compound; symmetry; functional; mean Bader charge (Sr) [e]; mean Bader charge (Au) [e]; mean Bader charge (Zn) [e]
Sr2Au3Zn5; P-4m2, #115; DFT-r2SCAN; 1.43; -0.79; -0.10